Calculated properties

The neutral Au_Mg defect in Au3Mg2 (P-3m1) (supercell size: 30 atoms) was studied in DFT (r2SCAN), where its near-Fermi-level density of states (DOS, window half-width ≈ 0.4 eV) equals 0.301 states/eV per atom.